HSE06 on r2SCAN geometries predicts that an O atom (bonded to 3 Ga; 2.94 Å from the defect) at an O vacancy holding one H (charge +1; as H on metal; the missing O was bonded to 3 Ga; nearest metals Ga at 1.7 Å, Ga at 1.9 Å, Ga at 2.4 Å, Ga at 3.6 Å and Ga at 3.8 Å) in a-InGaZnO (In:Ga:Zn = 1:4:1) (remark: such values missed their lab check; a learned potential made the glass) has a nuclear quadrupole coupling constant C_Q of ¹⁷O of 4.23 MHz. HSE06 ΔSCF on r2SCAN+rVV10 geometries predicts that a surface Si atom (bonded to Si and 2 Ge, and to Cl of the adsorbate; 0.4 Å below the adsorbate-free surface's top heavy atom; one of 2 alike) beside reacted Cl2 (split into 2 × Cl (on Si)) on bare Si0.5Ge0.5(100), with buckled dimers (p(2×2)) (coverage 0.82 per nm²) (remark: one random arrangement of the alloy; other products may be lower) has a Si 2p3/2 core-level binding energy (CLBE, from the surface's pre-adsorption vacuum level, aligned to one measured peak) of 104.78 eV and a silicon 2p3/2 core-electron binding energy shift (ΔCEBE) from the same level in the substrate of 0.55 eV. DFT-PBEsol predicts that Ga-doped monoclinic Hf0.5Zr0.5O2 (P21/c) with Ga on 12.5% of cation sites and charge-compensating vacancies on 3.12% of O sites (clamped to the polar phase's (111) plane at 0% biaxial strain, in its own lowest orientation, one quasi-random Hf14Zr14Ga4O62 cell) (remark: not checked against measurements; the monoclinic phase is strongly distorted) has a film energy relative to the polar orthorhombic phase (Pca2_1) film of 17.3 meV per formula unit. r2SCAN+rVV10 gives the band of the bend of OH bonded to Si (mixed with the motion of the slab's own bonds; the 3rd highest in wavenumber of 3 such; one mode per cell) at the reacting site before the step O-H* + Si(nPr)(OMe)3 → O-Si(OMe)3* + C3H8 on amorphous SiO2 surface carrying 4.1 × 10¹⁴ OH/cm² (1.5 nm² cell) (remark: such values missed their lab check in r2SCAN+rVV10; one small patch, and a learned potential made the glass; less sure, as it couples to atoms that were held) a harmonic vibrational frequency of 832 cm⁻¹. DFT-r2SCAN predicts that W on Ga's site near the interface of amorphous Al2O3 on β-Ga2O3(-201) (7.0 Å into the β-Ga2O3 from interface 1) (remark: one site in one model) has a (+3/+2) charge transition level above the VBM of β-Ga2O3 of 1.20 eV and a (+2/+1) charge transition level above the VBM of β-Ga2O3 of 2.27 eV. PBEsol on HSE06 geometries predicts that Sb substituting for Y in cubic Y2O3 (charge +1, spin 1/2, on the Y site with 6 O at a mean 2.28 Å, about C3 symmetry, nucleus: O with 1 Sb at 2.12 Å and 3 Y at 2.32 to 2.40 Å, 2.12 Å from the atom with the most spin, mean of 3 alike) (remark: this charge is never the stable one) has a ¹⁷O Fermi contact term of -45.5 MHz, a uniaxial hyperfine constant b of the oxygen-17 nucleus (A∥ = a + 2b) of -11.3 MHz, an e²qQ/h for ¹⁷O of -4.27 MHz and a spin density integrated over the atom's Voronoi cell of 0.081 electrons. ωB97M-V//r2SCAN+rVV10 predicts that the reaction SiH3* + H* → SiH4(g) (recombinative desorption) at two neighbouring top atoms (Al-SiH3 and Al-H) on AlN(0001) with co-adsorbed H on surrounding sites (H on three top atoms in four, 1.00 nm² cell) (remark: not checked against measurements) has an overall reaction energy, products separated of 3.38 eV. DFT (LDA) predicts that a bilayer of α-In2Se3-type Al2Se3 (fourfold side down) in AbBcA BcCaB stacking (sites lettered from the bottom, anions in capitals) (remark: not checked against measurements; rough, as the gap is nearly or fully closed) has a calculated band gap of 0.05 eV. HSE06 on r2SCAN geometries gives an O atom (bonded to 3 Ga; 3.70 Å from the defect) at an O vacancy (charge +2; the missing O was bonded to 3 Ga; nearest metals Ga at 1.9 Å, Ga at 2.1 Å, Ga at 2.4 Å, Ga at 3.5 Å and Ga at 3.5 Å) in Ga2O3 (amorphous) (remark: such values missed their lab check; a learned potential made the glass) a nuclear quadrupole coupling constant C_Q of ¹⁷O of 5.87 MHz. PBE0-D3(BJ)//ωB97X-D3(BJ) gives the reactant complex of the gas-phase ligand exchange InCl3 + SiH(CH3)3 → InHCl2 + SiCl(CH3)3 (singlet) (remark: not checked against measurements) an enthalpy relative to the separated reactants at 298 K of -55.7 kJ/mol. HSE06 ΔSCF on r2SCAN geometries gives an In atom (with a share of the trapped electrons; neighbours O at 2.06, 2.13, 2.19 and 2.28 Å; nearest metal In at 2.78 Å; 1.75 Å from the defect) at an O vacancy holding one H (charge -1; as H on metal; the missing O was bonded to 3 In; nearest metals In at 1.7 Å, In at 1.9 Å, In at 2.2 Å, In at 3.3 Å and In at 3.7 Å) in a-In-Zn-O (cation ratio In:Zn = 2:1) (remark: not checked against measurements; a learned potential made the glass; it may ionize in a larger cell; metals trap two of the electrons, and in HSE06 such forms are almost never as stable as charge +1; without the cell's charged background, about 0.2 eV higher per unit of positive charge) a ΔBE(In 3d) relative to the In mean in the defect-free film of -0.39 eV. DFT-r2SCAN predicts that Zn-site S in the core of the 30° Zn-core Shockley partial in ZnS (F-43m, No. 216) (Burgers vector 1/6⟨112⟩, line along ⟨110⟩, glide plane (111), core structure: glide set, unreconstructed, one defect per 15.2 Å of line) (remark: not checked against measurements) has a (+1/0) transition level above the bulk valence band maximum for the defect in bulk material of 0.29 eV, a (0/-1) transition level above the bulk valence band maximum for the defect in bulk material of 1.50 eV and a (-1/-2) transition level above the bulk valence band maximum for the defect in bulk material of 1.82 eV.